| crystal | symmetry | functional | log-log slope of magnetic moment versus volume | bulk modulus B [GPa] |
|---|---|---|---|---|
| Mn4Zn9 | I-43m | DFT-r2SCAN | 0.69 | 85.9 |
| Ti6AuZn | Pm-3 | DFT-r2SCAN | 3.83 | 128 |